formula; space group; method; remark; formation energy [eV/atom]
AgSn2; I4/mcm; PBEsol; -; -0.03
CaMgSe2; Cmcm; PBEsol; -; -1.57
ordered Si0.5Ge0.125Sn0.375; Pmm2; HSE06; -; 0.14
La2Si; Cmcm; PBEsol; -; -0.48
ordered ScP0.5As0.5; R-3m; LAK; doubtful: it includes the strain energy of another functional's geometry; -1.50
Ag2ZnSiS2Se2; Fmm2; HSE06; -; -0.52
Hf2WNi; P4/mmm; MS0; -; -0.17
Ga4NP2As; I-42m; PET-OMat-S (machine-learned potential); -; -0.33
Rb2NaIrO6; Fm-3m; HSE06; -; -0.78
NbVCo2Sb2; P-4m2; optB86b-vdW; -; -0.21
Mg2BeO3; Cc; HSE06; -; -2.66
Pb5S2Se3; R3m; TM; -; -0.33
LaYAg2; Fm-3m; WC; doubtful: it includes the strain energy of another functional's geometry; -0.28
Sc2InAl3N6; P-3m1; PET-OMAD-S+D3(BJ) (machine-learned potential); -; -1.40
Cs2KRbAu4Se4; Imm2; PBEsol; -; -0.69
CsC2O2; C2/m; r2SCAN; -; -1.16